Calculated properties

According to r²SCAN, an In atom (bonded to 5 O at 2.09 to 2.22 Å) in InGaZnO4 in the amorphous phase (quenched, defect-free, sample ID 5) (remark: such values missed their lab check, which had only other elements; a learned potential made the glass) has a ¹¹⁵In quadrupole coupling C_Q (eQV_zz/h) of 271 MHz and an EFG asymmetry parameter η of 0.82.